DFT results

crystal, symmetry, method, result
CsAuSe₃, C2/c, r2SCAN+rVV10, magnetic moment per atom 0.00 Bohr magnetons per atom
Li₅AsO₅, C2/m, DFT (r2SCAN), largest principal effective mass of holes 12.27 m0; energy separation to the next band at the valence band maximum 0.04 eV; smallest splitting between the lowest and next conduction bands near the conduction band minimum 2.25 eV; minimum energy spacing between the highest and second-highest valence bands near the band edge 0.00 eV; abs(Ec↑ − Ec↓) 0.00 eV; depth of the highest opposite-spin valence state below the valence band maximum 0.00 eV
GaSi₃P, Pmn2₁, DFT (r2SCAN), enthalpy of formation -0.20 eV per atom
Li₂MgCdSb₂, P-4m2, hybrid DFT (HSE06), magnetic moment per atom 0.00 Bohr magnetons per atom
SiICl, C2/m, DFT (r2SCAN), volume per atom 35.2 Å³/atom
SnBH3S, P3m1, r2SCAN+rVV10, volume per atom 14.1 Å³/atom
Cs₂GeTeSe₂, C2/m, DFT (r2SCAN), volume per atom 41.2 Å³/atom
NaTl-type lithium aluminide, -, DFT (PBEsol), phonon-limited electrical resistivity at room temperature in the lowest-resistivity direction 35.23 μΩ-cm; ratio of the resistivity along the least conductive direction to that along the most conductive 1.00; phonon-limited electrical resistivity at 77 K from the Ziman formula 4.40 μΩ-cm; temperature coefficient of resistivity (TCR) due to electron-phonon scattering at room temperature 0.39 % per K; τ_Drude(300 K) 14.9 fs; PBEsol plasma energy 3.06 eV